DFT results

## SiCl2 adsorbate on the Co/Si-terminated CoSi(100) slab with a pre-existing Si adlayer of 16.2 atoms nm⁻², 1.17 nm² surface supercell
rev-vdW-DF2 results
remark: the surface itself rearranges; the layer rearranges into a lower form than its reference; the layer is metastable
shortest bond from adsorbate Si to surface Si: 2.36 Å
Cl-Si bond length within the adsorbate: 2.08 Å

## SiH3SiHSiH3 on N(CH3)2-precovered (4.0 nm⁻²) Si-terminated tetragonal WSi2(112), 1.24 nm² surface supercell
rev-vdW-DF2 results
shortest bond from adsorbate Si to surface Si: 2.40 Å
longest Si-H bond length within the adsorbate: 1.50 Å
longest Si-Si bond length within the adsorbate: 2.37 Å

## SiH3SiHSiH3 adsorbed on the N(CH3)2-precovered, Si-terminated C54-TiSi2(111) surface (3.7 N(CH3)2/nm²), 1.36 nm² surface supercell
rev-vdW-DF2 results
remark: the surface itself rearranges; the layer rearranges into a higher form than its reference, and a lower one may exist
shortest bond from adsorbate Si to surface Si: 2.73 Å
shortest bond from adsorbate Si to surface Ti: 2.74 Å
longest Si-H bond length within the adsorbate: 1.51 Å
longest Si-Si bond length within the adsorbate: 2.40 Å

## atomic Si adsorbed on Ni-terminated δ-Ni2Si(100) (axes b < a < c) precovered with 13.4 Si per nm², 1.05 nm² surface supercell
rev-vdW-DF2 results
shortest bond from adsorbate Si to surface Si: 2.40 Å
shortest bond from adsorbate Si to surface Ni: 2.42 Å

## SiHCl2 adsorbed on Si-terminated tetragonal MoSi2(112) precovered with 3.6 (Cp) per nm², 1.65 nm² surface supercell
rev-vdW-DF2 results
remark: the layer rearranges into a higher form than its reference, and a lower one may exist; the search may have missed a lower arrangement of the layer
shortest bond from adsorbate Si to surface Si: 2.39 Å
Cl-Si bond length within the adsorbate: 2.10 Å
Si-H bond length within the adsorbate: 1.49 Å

## SiH2I adsorbate on the Si termination of TaSi2(10-12) with an existing CH3 adlayer (7.9 CH3 nm⁻²), 1.53 nm² surface supercell
rev-vdW-DF2 results
remark: the surface itself rearranges; the layer rearranges into a higher form than its reference, and a lower one may exist; an adsorbed state may be short-lived; the layer has a lower arrangement that the search missed
shortest bond from adsorbate Si to surface Si: 2.41 Å
shortest bond from adsorbate Si to surface Ta: 2.58 Å
shortest bond from adsorbate H to surface Ta: 1.85 Å
longest Si-H bond length within the adsorbate: 1.85 Å
Si-I bond length within the adsorbate: 2.55 Å

## SiH adsorbed on Si-terminated Mo3Si(110) precovered with 14.8 Si per nm², 1.35 nm² cell
rev-vdW-DF2 results
remark: an adsorbed state may be short-lived; the layer has a lower arrangement that the search missed
shortest bond from adsorbate Si to surface Si: 2.39 Å
Si-H bond length within the adsorbate: 1.51 Å